Calculated properties

* HgCd$_{2}$SSe$_{2}$ (Imm2), (100) surface plane, 8.5 Å film: HSE06@PBE calculated energy band gap 1.89 eV
* ordered Sb$_{2}$Se$_{1.5}$Te$_{1.5}$ (Cm), free-standing 2D crystal, 2 layers: LDA calculated energy band gap 0.30 eV [lab value: bulk Sb2Se1.5Te1.5 (alloy): optical gap 0.09 eV (optical properties)]